Mg4PtAu2 (space group R-3m) by r²SCAN => electric field gradient (EFG) V_zz at gold nuclei -6.27 ×10²¹ V/m², EFG asymmetry parameter η at the Au site 0.00, absolute value of eQV_zz/h at the gold nucleus 83.0 MHz, highest zero-field quadrupole resonance frequency of the Au nuclei 41.5 MHz